Computed values

Calculations on lithium at the gallium position in gallium mononitride (charge 0, spin 1, about Cs symmetry, nucleus: Ga with 4 N at 1.92 to 1.96 Å, 1.96 Å from the atom with the most spin, mean of 3 alike) with HSE06 yield a nuclear quadrupole coupling constant (NQCC) of gallium-69 of 15.8 MHz, an EFG asymmetry parameter η of 0.38, a site spin magnetisation (Voronoi-cell integration) of -0.006 electrons, a site-projected net spin of s character (PAW sphere) of -0.005 electrons, a N_p↑ − N_p↓ in the atom's PAW sphere of -0.011 electrons and an atomic d spin population ρ_d (PAW sphere) of 0.009 electrons.